Calculated properties

Within r2SCAN meta-GGA, a neutral cadmium-on-sodium antisite (CdNa) in orthorhombic NaCdSb [No. 62] (supercell of 24 atoms) is found to have an average outward displacement of the defect's nearest neighbors of -0.009 Å and a maximum host-atom displacement of 0.200 Å. A neutral missing nitrogen atom (VN) in tetragonal ordered In0.5Ga0.25Al0.25N [No. 121] (vs. pure elements, 32 atoms/cell) was studied in PET-OMat-S+D3(BJ) (machine-learned potential), where its E_form equals 2.17 eV. triclinic Al5GaAs4Sb2 [No. 1] was studied in PET-OMat-S+D3(BJ) (machine-learned potential), where its bulk modulus equals 65 GPa. The (110) surface plane of anatase-type zirconium oxide (d_slab = 4.2 Å) was studied in GGA-PBE, where its EA equals 2.36 eV. As measured, ZrO2 (phase not stated) has an electron affinity of 2.5 eV. monoclinic SnGe2O6 [No. 5] was studied in SevenNet-l3i5 (machine-learned potential), where its ΔE_f equals -1.52 eV per atom. The (11-20) surface of BaSn5 [P6/mmm] (8.0 Å film) was studied in GGA-PBEsol, where its E_vac − E_F equals 3.73 eV. A (10-10) film of AlAs (about 14 Å thick, with Sb for the outermost As) was studied in WC, where its ionization energy equals 4.47 eV. Within TPSS, monoclinic Y2SiGeO7 [No. 8] is found to have a hole eff. mass (directional harmonic avg.) of 2.895 m0. The (110) surface plane of zinc-blende gallium(III) nitride (d_slab = 4.8 Å) was studied in GGA-PBE, where its average nearest-neighbor distance equals 1.892 Å, its film thickness measured between the outermost atomic centers equals 3.314 Å and its smallest interatomic separation equals 1.862 Å. The (100) surface plane of orthorhombic ordered GaAs0.4Sb0.6 [No. 44] (d_slab = 8.4 Å) was studied in WC, where its calculated minimum direct band gap equals 0.825 eV. Within SevenNet-l3i5+D3(BJ) (machine-learned potential), Ca4HfSn3O12 [P-1] is found to have a shear sound speed (polycrystalline) of 3.725 km s⁻¹ and a θ_D from elastic constants of 530.8 K. Within GGA-PBEsol, a thin (100)-oriented layer of HfWNi4 (~8 Å slab cut parallel to {001} of the tetragonal parent structure, with Co occupying the outermost Ni sites) is found to have an electronic density of states near the Fermi level (within about 0.2 eV) of 0.885 states/eV per atom, a spin polarization ratio near the Fermi energy of 4.51 % and a largest on-site spin moment of 0.659 Bohr magnetons. CsK [P4/mmm] was studied in GGA-PBEsol, where its D_calc equals 1.654 g/cm^3, its average nearest-neighbor distance equals 4.827 Å and its smallest interatomic separation equals 4.827 Å. Within rev-vdW-DF2, monoclinic ordered HfMoSe0.5Te3.5 [No. 6] is found to have a ΔE_f of -0.50 eV per atom. Within GGA-PBEsol, substitutional indium on the tin site (InSn) in trigonal ordered Sn0.5Si1.5GeC [No. 156] (1 of 4 replaced) is found to have a substitution energy E_sub of -0.30 eV. Within r2SCAN meta-GGA, Sn substituting for Sb in tetragonal Mn2Sb [P4/nmm] (1 in 8) (remark: not the ground state) is found to have a lattice parameter along the a axis of 4.034 Å and a mean dopant–neighbour distance over the 9 closest atoms of 2.822 Å. A thin (111)-oriented layer of Rb2SbCl6 (~12 Å thick, outermost Rb replaced by Na) was studied in GGA-PBEsol, where its average nearest-neighbor distance equals 2.654 Å, its distance between the outermost atomic planes equals 8.663 Å and its substituent–host NN distance in the slab equals 2.785 Å. Ba2BiPbO6 [C2/m] was studied in MS2, where its electronic density of states near the Fermi level (within about 0.4 eV) equals 0.088 states/eV per atom. The (100) surface plane of tetragonal SnSi2 [No. 119] (H-passivated thin film, t = 4.1 Å) was studied in DFT-LDA, where its ionization energy equals 4.94 eV. Within revPBE, Hf3AlN [Cmcm] (remark: doubtful: it includes the strain energy of another functional's geometry) is found to have a ΔE_f of -0.88 eV per atom. Within r2SCAN meta-GGA, a neutral selenium-on-sulfur antisite (SeS) (site 1 of 3) in monoclinic ordered In2S2.5Se0.5 [No. 5] (supercell of 40 atoms) is found to have an average outward displacement of the defect's nearest neighbors of 0.068 Å and a maximum host-atom displacement of 0.109 Å. Within vdW-DF-cx, the (010) surface of LaNiC2 [Amm2] (4.6 Å film) is found to have an E_vac − E_F of 2.96 eV. Within PET-MAD-S 1.6 (machine-learned potential), the (110) surface plane of cubic LiAg2Ga [No. 225] (d_slab = 4.4 Å) is found to have a surface energy γ of 0.75 J m⁻². Within GGA-PBEsol, orthorhombic NaLi5CdBr8 [No. 71] is found to have a D_calc of 3.964 g/cm^3, an average nearest-neighbor distance of 2.731 Å, a lattice parameter along the a axis of 7.771 Å, a cell parameter along the b axis of 7.883 Å, a lattice parameter c of 11.07 Å and a mean bond length at the Na site for 6-fold coordination of 2.851 Å.